Calculated properties

Formula, Case, Functional, Remark, "Solute binding energy at the most stable site relative to a substitutional site in bulk NiAl, negative if bound [eV]"
Ni-site Mo at the [1-10] symmetric tilt Σ3 (111) grain boundary in CsCl-type NiAl, one solute per 0.57 nm² of boundary area, RPBE, not checked against measurements, -0.24